Calculated properties

a free-standing (101) film of 5 cation layers cut from monoclinic (P21/c) Hf0.5Zr0.5O2, Hf and Zr in alternate planes, bare / one-shot HSE06 on r²SCAN+rVV10 orbitals and geometries (remark: not checked against measurements) / specific surface energy (mean of both faces): 1.60 J m⁻² / E − E(bulk monoclinic P21/c): 820.2 meV per cation
substrate-free HfO2 film 6 cation layers thick, cut parallel to the (100) plane of the non-polar Pbcn crystal, top and bottom surfaces each with 1 HF added per 30 Å², Miller indices of the 4.9 × 5.7 × 5.2 Å cell / r²SCAN on r²SCAN+rVV10 geometries (remark: not checked against measurements) / specific surface energy (mean of both faces, relative to the crystal and free HF at 0 K): 0.67 J m⁻² / energy with respect to the bulk monoclinic (P21/c) phase and isolated HF at 0 K: 299.6 meV per cation / parent-crystal ΔE vs. bulk monoclinic (P21/c): 92.7 meV per cation / [E(slab + n HF) − E(bare slab) − n E(HF)]/n: -2.682 eV
(111)-oriented ScSi surface in #63, outer planes as cut: Si/Si/Sc/Sc at depths of 0.0/1.7/1.9/2.5 Å, axes: 4.0 × 9.9 × 3.7 Å / RPBE//rev-vdW-DF2 (remark: not checked against measurements) / specific surface energy (at mid-range chemical potentials): 2.01 J m⁻²
free-standing ZrO2 slab (parent phase: polar orthorhombic Pca21, orientation: (111), cation layers: 10), polar c axis, 46 Å² surface cell with 4 H2O adsorbed per face and 1 H⁺ moved from the P+ face to the P− face / one-shot HSE06 on r²SCAN+rVV10 orbitals and geometries (remark: not checked against measurements) / specific surface energy (mean of both faces, relative to the crystal and free H2O at 0 K): -0.18 J m⁻² / energy with respect to the bulk monoclinic (P21/c) phase and isolated H2O at 0 K: 36.8 meV per cation / parent-crystal ΔE vs. bulk monoclinic (P21/c): 62.4 meV per cation / H2O adsorption energy per cell relative to the bare film (negative = favorable): -8.865 eV
(102)-oriented NiSi surface in #62, outer planes as cut: Ni/Si/Ni/Si2 at depths of 0.0/0.5/0.6/0.9 Å, axes: 5.2 × 3.4 × 5.6 Å / rev-vdW-DF2 (remark: not checked against measurements) / specific surface energy: 2.10 J m⁻²
freestanding (001)-oriented rutile TiO2 (P42/mnm) film 10 cation layers thick, uncapped, lattice free to relax in plane, pre-relaxation areas / r²SCAN on r²SCAN+rVV10 geometries (remark: not checked against measurements) / specific surface energy (mean of both faces): 1.44 J m⁻² / absolute value of the vacuum-level discontinuity across the film: 0.00 eV
a free-standing (0001) film of 10 cation layers cut from wurtzite (P63mc) AlN, 2×2 cell, with 3 × (OH⁻ added on the positive face and H⁺ added on the negative face) per 33 Å² cell / PBEsol on r²SCAN+rVV10 geometries (remark: not checked against measurements) / specific surface energy (mean of both faces, relative to the crystal and free H2O at 0 K): -0.09 J m⁻² / energy relative to bulk wurtzite (P63mc) and isolated H2O at 0 K: -9.3 meV per cation / H2O uptake energy of the bare film, normalised to the number of charge pairs placed on its faces (negative if favourable): -5.313 eV
RuAl in Pm-3m, (6 -1 1) surface, unreconstructed, vicinal to Al-ended (100), third lowest-energy edge termination in PBEsol at midway chemical potentials, whose least coordinated atom is Al with 7 neighbours, with 1 fewer Al atom per period than the crystal and its terraces would have / r²SCAN+rVV10 on rescaled PBEsol geometries (remark: not checked against measurements; run without spin, though a magnetic state lies lower) / specific surface energy (chemical potentials midway between the pure elements' limits): 2.18 J m⁻²
(201)-oriented CoSi surface in #198, outer planes as cut: Co/Co/Si/Si at depths of 0.0/0.2/0.3/0.6 Å / rev-vdW-DF2 (remark: not checked against measurements) / specific surface energy: 2.80 J m⁻²
(553)-oriented Ir surface in #225, vicinal to (111), no surface reconstruction / RPBE on rescaled PBEsol geometries (remark: not checked against measurements) / specific surface energy: 2.31 J m⁻²